DFT results

Ga₅N₄P (space group I-4m2), biaxial ε∥ = -0.5%, (001) plane; SG4; density of states within about 0.2 eV of the Fermi level 0.053 states/eV per atom; energy relative to the unstrained cell 0.397 meV/atom; mean in-plane stress, positive in tension -0.982 GPa
intermetallic Mo₇Co₆ (space group R-3m), +4.5% strain along the [1-100] axis, no transverse cell relaxation; EAM (force field); energy relative to the unstrained cell 27.33 meV/atom; uniaxial stress, positive in tension 13.68 GPa
SbBSe (space group R-3m); r²SCAN+rVV10; volume 19 Å³ per atom
Sc₄GaSeS₂ (space group P2/m); SevenNet-l3i5 (machine-learned potential); bulk modulus 89 GPa
FeCo2Ga3 (space group P4/mmm), +2% biaxial strain in the (001) plane; MVS (remark: doubtful: the cells may be in different spin or electronic states, so their differences needn't come from the stated change); net magnetic moment 0.5 μB per atom
Ga₅Al₃Se₇S (space group P3m1), P = 0.5 GPa; DFT-LDA; hole mass (harmonic mean over directions) 0.395 m_e
niobium ruthenium oxide NbRu₃O₈ (space group C2/m), P = 5 GPa; GGA-PBEsol; lattice constant a 9.152 Å; lattice constant b 6.004 Å; lattice constant c 4.592 Å; density 6.900 g/cm³; mean distance to the nearest neighbour 1.945 Å
intermetallic Ba₅Ga₅Sn (space group P-6m2), biaxial ε∥ = +3.6%, (0001) plane; HSEsol+SOC; calculated band gap 0.0 eV
tungsten titanium tantalum oxide WTiTa₂O₈ (space group Cm), in the unit cell of WTiV₂O₈; PBEsol+DMFT; largest lasting moment of a d shell in the paramagnet 0.031 μB; largest instantaneous moment of a d shell 1.192 μB; mass enhancement of the quasiparticles 1.011
cubic ScPb2TaO6 (space group Fm-3m); DFT-LDA; calculated band gap 2.5 eV
Zn4NiAgGa2 (space group P4/mmm); r2SCAN meta-GGA; calculated band gap 0.0 eV
lanthanum niobium oxide La₃NbO₇ (space group Cmcm), +0.8% [010] uniaxial strain; HSE06 hybrid DFT; calculated band gap 4.5 eV [measured: unstrained La3NbO7 (phase not stated): band gap = 3.9 eV (powder)]